When the (110) facet of tetragonal Pb₄TeSSe₂ (space group P4mm) (film 9.2 angstroms in thickness) is calculated with DFT-PBEsol, the surface energy is 0.25 J m⁻².

We ran DFT-PBE on the (100) surface of rutile MoO2 (space group P42/mnm) (9.3 Å film) and found that its magnetic moment per atom is 0.29 Bohr magnetons per atom.

When Au at the Pd position in tetragonal Cu₃Pd (space group P4/mmm) (-2% equibiaxial strain parallel to (001), Au doping level 12.5%) is calculated with DFT-PBEsol, the N(E) within ~0.4 eV of EF is 0.315 states/eV per atom.

When an isolated sheet of monoclinic ZrHfSe₃Te (space group P2₁/m) (layer number N = 1) is calculated with PBE+D3(BJ), the E_f is -1.09 eV atom⁻¹.